* Cl-capped (001) face of silicon with 2×1 periodicity, band of the Ge-Cl stretch of Cl bonded to Ge (one mode per cell) at the reacting site before the step H(g) + Cl* → HCl(g) (at a surface Ge atom next to Ge), cell area 2.4 nm²: rev-vdW-DF2 mean length of the bonds involved in the stretch 2.179 Å